We ran DFT (r2SCAN) on Ru5TiV4 (space group P4/mmm) and found that its average volume per atom is 13.6 Å3/atom.
When Er2Li3NdSe6 (space group C2/m) is calculated with DFT (r2SCAN), the average volume per atom is 23.4 Å3/atom.
When NbFeSn (space group F-43m) is calculated with DFT (r2SCAN), the average volume per atom is 18.3 Å3/atom.
When Ag2LaSn2 (space group C2/m) is calculated with DFT (r2SCAN), the average volume per atom is 24.6 Å3/atom.